CoN (F-43m) by r2SCAN => root-mean-square Fermi velocity 4.35 10⁵ m/s, plasma frequency along a 4.88 eV, plasma frequency along b 4.88 eV, plasma frequency along c 4.88 eV